| Compound | Space group | System | Theory | Calculated electronic band gap [eV] |
|---|---|---|---|---|
| YNiIn2(001) surface | Cmcm, orthorhombic | 3.6-Å-thick slab | GGA-PBEsol | 0.0 |